First-principles data

We ran r²SCAN on Nb substituting for Zn in LiNbO3-type ZnSnO3 (R3c) (1 in 8) and found that its substitution energy E_sub is 0.7 eV.